Computed values

O-site F in amorphous In-Ga mixed oxide ([In]:[Ga] = 2:1), O site, original bond lengths 1.84 Å (Ga), 2.11 Å (In), 2.20 Å (In), Fermi energy at the CBM, relative to ½F2 and ½O2 / DD-PBE0 (remark: a learned potential made the glass; not checked against measurements; one site in one model) / E_form, charge state +1: -0.62 eV / E_form, charge state -1: 0.66 eV
reaction Ir(cod)Cp(g) + 26 HCOOH(g) → Ir(s) + 39 CO(g) + 43/2 H2(g) + 13 H2O(g), cod: 1,5-cyclooctadiene / ωB97M-V with measured sublimation enthalpies (remark: this method missed its lab check) / ΔH(298 K) of reaction: 24.62 eV
H interstitial near the amorphous SiO2/amorphous InGaZnO4 interface, z = 5.3 Å into a-InGaZnO4 (z = 0 at interface 1), nearest bonded atoms 1 O at q = +1 and 1 Ga at q = -1 / DFT-HSE06 (remark: one site in one model; shallow levels aren't counted) / most stable charge state over the full EF range of the a-InGaZnO4 bandgap: 1 e
gas-phase dissociation Rh(OMe) → Rh + OCH3 / CCSD(T)//ωB97X-D3(BJ) (remark: not checked against measurements; a ground state's spin is unsure; an atom's spin-orbit lowering may be too small) / BDE at 0 K: 2.55 eV
pristine (0001) facet of α-phase Al2O3, surface Al atom (bonded to 3 O, and to O of the adsorbate; 0.2 Å above the adsorbate-free surface's top heavy atom) beside reacted SiMe3(OMe) (split into C3H9OSi (on Al and O) and CH3 (on Al)), adsorption density 0.73 nm⁻² / r2SCAN ΔSCF on r2SCAN+rVV10 geometries (remark: its lab check passed, but had no case like this; other products may be lower) / Al 2p3/2 relative binding energy (substrate line set to zero): -0.17 eV / initial-state component of the Al 2p3/2 binding energy shift with respect to the substrate line: -0.53 eV / final-state term of ΔEB(Al 2p3/2) relative to the substrate peak: 0.36 eV
a rearranged form of α-cristobalite SiO2(101) with NH2, after replacing 2.5 NH2 per nm² by Cl, 1.63 nm² cell / r2SCAN+rVV10 (remark: the surface is metastable, as it has a lower form) / mean Bader charge of added Cl bonded to 1 Si: -0.79 e / mean Cl-Si bond length for added Cl bonded to 1 Si: 2.038 Å
In-Zn-O in the amorphous phase (In:Zn at. ratio 1:3), Zn atom (bonded to 4 O; 3.40 Å from the defect) (the lower in coupling of 2 such) at an O vacancy (charge 0; the missing O was bonded to 1 In and 3 Zn; nearest metals Zn at 1.6 Å, Zn at 1.8 Å, In at 1.9 Å, Zn at 3.1 Å and Zn at 3.2 Å) / DFT-r2SCAN (remark: such values missed their lab check; a learned potential made the glass; it may ionize in a larger cell) / ⁶⁷Zn quadrupole coupling constant (C_Q): 16.6 MHz / quadrupole asymmetry parameter η: 0.41
wurtzite aluminum nitride (space group P63mc, hexagonal), O_N, charge 0, spin 1/2, about Cs symmetry, nucleus: O with 4 Al at 1.85 to 2.03 Å, part of the defect, 2.03 Å from the atom with the most spin / DFT-HSE06 (remark: this charge is never the stable one) / smallest-magnitude principal value of the ¹⁷O hyperfine tensor: -244 MHz / ¹⁷O A-tensor eigenvalue of intermediate magnitude: -245 MHz / principal component of A(¹⁷O) with the largest absolute value: -273 MHz / core contribution to the ¹⁷O Fermi contact term: 2.80 MHz
amorphous In-Ga-Zn oxide (In:Ga:Zn = 2:1:1), O atom (bonded to 1 In and 3 Zn; 2.85 Å from the defect) at an O vacancy holding one H (charge -1; as H on metal; the missing O was bonded to 2 In and 1 Ga; nearest metals Ga at 1.5 Å, In at 1.7 Å, In at 2.3 Å, Ga at 3.8 Å and In at 3.9 Å) / LAK on r2SCAN geometries (remark: such values missed their lab check; a learned potential made the glass; metals trap two of the electrons, and in HSE06 such forms are almost never as stable as charge +1) / nuclear quadrupole coupling constant C_Q of ¹⁷O: 3.51 MHz
gas-phase dissociative electron attachment e⁻ + RuMe → Ru + CH3⁻ / PBE0-D3(BJ)//ωB97X-D3(BJ) (remark: not checked against measurements; an atom's spin-orbit lowering may be too small) / thermochemical reaction threshold ΔE(0 K): 2.30 eV
B/P co-doped amorphous silica (3 B and 2 P per 14 Si, Si28B6P4O75 supercell), reaction P=O + NH3 → P(NH2)-OH of one molecule with one P=O bond, at one 1.45 Å bond picked for a low transition state, with the attacked P bonded to O at 1.45, O at 1.56, O at 1.57 and O at 1.58 Å, and the double bond's O to P at 1.45 Å, the 2nd of 2 such, with the molecule beside it, before it reacts / r2SCAN+rVV10 (remark: the glass is a bond-switching model) / distance from the attacked P to the double bond's O: 1.45 Å / distance between the attacked P and the N of the molecule: 3.24 Å / d(N_molecule–H_transferred): 1.02 Å / distance from the double bond's O to the transferred H: 2.51 Å
initially bare Si(100), with buckled dimers (p(2×2)), after adsorbing 1.7 HCl per nm², removal of one surface atom as SiCl(g), 1.18 nm² cell / RPBE//r2SCAN+rVV10 (remark: not checked against measurements; an upper bound) / energy cost of removal at the easiest site found, with any ligands abstracted from the surface: 5.11 eV
Ge(111):Cl, reaction SiH2Cl2(g) + Cl* → H* + SiHCl3(g) (exchange with a surface group; the two bonds swap partners) at a surface Ge atom, 1.25 nm² slab cell / RPBE//r2SCAN+rVV10 (remark: not checked against measurements) / Ea (relative to the adsorbed state): 2.39 eV / TS energy vs. separated reactants: 2.54 eV / Eb,rev referenced to the adsorbed products: 2.82 eV / energetic span of the reaction path, desorption included (largest rise from any state to a later one): 2.54 eV
5-layer stack of MoS2 in AbA BcB CbC BcB CbC stacking, site order: bottom to top, uppercase = anion / HSE06-D3(BJ) on r2SCAN+rVV10 geometries (remark: not checked against measurements) / ΔV (top vacuum − bottom vacuum): -51.3 mV / out-of-plane 2D polarization (positive upward): -0.454 pC/m
decomposition of surface-bound NHN to surface-bound N2 and hydrogen adatom on Ru(10-15) / harmonic transition-state theory on rev-vdW-DF2 (remark: this method missed its lab check on barriers) / log₁₀ of the forward rate constant kf (s⁻¹) at 200 °C: 3.5 / log₁₀ of the forward rate constant kf (s⁻¹) at 300 °C: 5.3 / log₁₀ of the forward rate constant kf (s⁻¹) at 400 °C: 6.5 / log10 of the reverse rate coefficient in s⁻¹ per surface site at 300 °C, for unit coverages of the reacting species: 1.7
dissociative electron capture by gaseous CBr2I2 to give CBrI2 + Br⁻ / CCSD(T)//ωB97X-D3(BJ) (remark: not checked against measurements) / thermochemical reaction threshold ΔE(0 K): -1.08 eV